Calculated properties

Calculations on BiTeS4 (space group P4/nmm) with r2SCAN+rVV10 yield an atomic volume of 23.9 Å³ per atom.
With r2SCAN meta-GGA, we obtain for orthorhombic NiMnSc6 (space group Imm2, No. 44) a net magnetic moment μ of 0.31 μB per atom.